DFT results

Task: estimate the r²SCAN result for ScSe2 (C2/m).
Answer: aa component of the lattice thermal conductivity tensor at 300 K (BTE with r2SCAN force constants) 2.80 W/(m·K), κ_L along b at 300 K (r2SCAN, phonon BTE) 7.65 W/(m·K), c-axis lattice thermal conductivity at 300 K from the Boltzmann transport equation with r2SCAN 6.70 W/(m·K), MFP below which phonons contribute 50% of κ_lat at 300 K (r²SCAN, BTE) 29.7 nm, lattice contribution to the thermal conductivity at 300 K (directional average, single isotope per element, r2SCAN + BTE) 5.86 W/(m·K) and four-phonon scattering fraction for heat-carrying modes at 300 K from the Boltzmann transport equation with r2SCAN 8.2 %

Q: What does r²SCAN give for MgSrLiSiN3 (C2/m)?
A: The aa component of the lattice thermal conductivity tensor at 300 K (BTE with r2SCAN force constants) is 8.16 W/(m·K), the κ_L along b at 300 K (r2SCAN, phonon BTE) is 6.26 W/(m·K), the c-axis lattice thermal conductivity at 300 K from the Boltzmann transport equation with r2SCAN is 7.09 W/(m·K), the MFP below which phonons contribute 50% of κ_lat at 300 K (r²SCAN, BTE) is 38.3 nm, the lattice contribution to the thermal conductivity at 300 K (directional average, single isotope per element, r2SCAN + BTE) is 7.30 W/(m·K) and the four-phonon scattering fraction for heat-carrying modes at 300 K from the Boltzmann transport equation with r2SCAN is 5.1 %.

Task: estimate the r2SCAN+rVV10 result for CrCa5N5 (C2/m).
Answer: aa component of the lattice thermal conductivity tensor at 300 K (BTE with r2SCAN force constants) 4.19 W/(m·K), κ_L along b at 300 K (r2SCAN, phonon BTE) 4.42 W/(m·K), c-axis lattice thermal conductivity at 300 K from the Boltzmann transport equation with r2SCAN 2.73 W/(m·K), MFP below which phonons contribute 50% of κ_lat at 300 K (r²SCAN, BTE) 40.2 nm, lattice contribution to the thermal conductivity at 300 K (directional average, single isotope per element, r2SCAN + BTE) 3.85 W/(m·K) and four-phonon scattering fraction for heat-carrying modes at 300 K from the Boltzmann transport equation with r2SCAN 5.7 %

Q: What does r²SCAN give for PtNiF6 (R-3) (remark: without scattering by spins)?
A: The aa component of the lattice thermal conductivity tensor at 300 K (BTE with r2SCAN force constants) is 10.66 W/(m·K), the κ_L along b at 300 K (r2SCAN, phonon BTE) is 10.66 W/(m·K), the c-axis lattice thermal conductivity at 300 K from the Boltzmann transport equation with r2SCAN is 14.86 W/(m·K), the lattice contribution to the thermal conductivity at 300 K (directional average, single isotope per element, r2SCAN + BTE) is 12.11 W/(m·K) and the κ_L along the highest-κ direction at 300 K (r2SCAN, BTE) is 14.86 W/(m·K).

Task: estimate the r²SCAN result for Ag2HgGeTe4 (I-4) (remark: without scattering by electrons).
Answer: aa component of the lattice thermal conductivity tensor at 300 K (BTE with r2SCAN force constants) 0.60 W/(m·K), κ_L along b at 300 K (r2SCAN, phonon BTE) 0.60 W/(m·K), c-axis lattice thermal conductivity at 300 K from the Boltzmann transport equation with r2SCAN 0.51 W/(m·K), lattice contribution to the thermal conductivity at 300 K (directional average, single isotope per element, r2SCAN + BTE) 0.58 W/(m·K) and κ_L along the highest-κ direction at 300 K (r2SCAN, BTE) 0.60 W/(m·K)

Q: What does r²SCAN give for RuSi4P4 (P1)?
A: The aa component of the lattice thermal conductivity tensor at 300 K (BTE with r2SCAN force constants) is 42.08 W/(m·K), the κ_L along b at 300 K (r2SCAN, phonon BTE) is 41.60 W/(m·K), the c-axis lattice thermal conductivity at 300 K from the Boltzmann transport equation with r2SCAN is 40.73 W/(m·K), the MFP below which phonons contribute 50% of κ_lat at 300 K (r²SCAN, BTE) is 210.1 nm, the lattice contribution to the thermal conductivity at 300 K (directional average, single isotope per element, r2SCAN + BTE) is 42.67 W/(m·K) and the four-phonon scattering fraction for heat-carrying modes at 300 K from the Boltzmann transport equation with r2SCAN is 2.2 %.

Task: estimate the r²SCAN result for Sr3Ir(CN)3 (P63/m).
Answer: aa component of the lattice thermal conductivity tensor at 300 K (BTE with r2SCAN force constants) 1.61 W/(m·K), κ_L along b at 300 K (r2SCAN, phonon BTE) 1.61 W/(m·K), c-axis lattice thermal conductivity at 300 K from the Boltzmann transport equation with r2SCAN 3.20 W/(m·K), MFP below which phonons contribute 50% of κ_lat at 300 K (r²SCAN, BTE) 36.6 nm, lattice contribution to the thermal conductivity at 300 K (directional average, single isotope per element, r2SCAN + BTE) 2.15 W/(m·K) and four-phonon scattering fraction for heat-carrying modes at 300 K from the Boltzmann transport equation with r2SCAN 19.1 %

Task: estimate the r²SCAN result for Cu3PS4 (Pmn21).
Answer: aa component of the lattice thermal conductivity tensor at 300 K (BTE with r2SCAN force constants) 4.41 W/(m·K), κ_L along b at 300 K (r2SCAN, phonon BTE) 4.14 W/(m·K), c-axis lattice thermal conductivity at 300 K from the Boltzmann transport equation with r2SCAN 5.73 W/(m·K), MFP below which phonons contribute 50% of κ_lat at 300 K (r²SCAN, BTE) 138.4 nm, lattice contribution to the thermal conductivity at 300 K (directional average, single isotope per element, r2SCAN + BTE) 4.78 W/(m·K) and four-phonon scattering fraction for heat-carrying modes at 300 K from the Boltzmann transport equation with r2SCAN 12.8 %